crystal & space group & system & functional & result \\
\hline
Sc2Si5Sb3 & P21/m & - & r2SCAN+rVV10 & volume 23.6 Å³ per atom \\
As4 F25 Fe2 H3 O2 & Pmn21 & - & derived from the RPA on the spins' coupling (on r2SCAN+U's orbitals) & lead of the best antiparallel order over parallel spins by the RPA 204 meV per magnetic atom \\
Ge1 La2 Mg1 O6 & Cc & (221) surface plane & r²SCAN & surface energy 1.27 J/m² \\
Cs1 Fe1 O2 & P42/ncm & - & r2SCAN+U & density 4.57 g/cm³; energy above competing phases 98 meV/atom \\
Be1 P1 V2 & P21/m & - & PBEsol+DMFT at 600 K with a fixed double counting, paramagnetic & paramagnet's gap by DMFT 0.0 eV; mass enhancement by DMFT 1.30; electronic heat capacity coefficient γ by DMFT, per formula unit 7.9 mJ/(mol K²); largest instantaneous local moment along one axis by DMFT 1.88 μB; paramagnet's largest lasting local moment along one axis by DMFT 0.20 μB \\
N4 W1 Y2 & Pnma & without spin polarization & r²SCAN & volume 15.4 Å³ per atom \\
Mn2 P1 Ru1 & P4/mmm & - & r²SCAN & volume 12.9 Å³ per atom \\
B4 F16 Li1 Rb3 & Pm & - & r²SCAN & bulk modulus 16 GPa \\
LaRuF7 & P2/c & - & r2SCAN+rVV10 & density 5.59 g/cm³; energy above competing phases 26 meV/atom; cohesive energy 4.99 eV/atom \\
InSn2Bi & Pmmn & - & r2SCAN+rVV10 & shear modulus 18 GPa; Young's modulus 48 GPa \\
Bi1 In3 Te6 & P-31c & - & r2SCAN+rVV10 & magnetic moment 0.00 μB per atom \\
Hf2 O6 Si1 & C2/c & - & r²SCAN & calculated band gap 5.09 eV \\
Ba1 O5 Sn1 Zr1 & R3m & - & r²SCAN & magnetic moment 0.00 μB per atom \\
B1 N3 Zn3 & P63/mmc & - & r²SCAN & formation energy -0.34 eV per atom \\
Cu2 O5 Se1 & C2/m & - & r2SCAN+U & largest atomic moment 0.70 μB; magnetisation 0.00 T; lead of parallel spins over the best other order -9.7 meV per magnetic atom \\
Sn5 Te4 & P3m1 & - & r2SCAN+rVV10 & density 6.34 g/cm³; energy above competing phases 12 meV/atom; cohesive energy 3.28 eV/atom; states at Fermi level 0.03 per eV per atom \\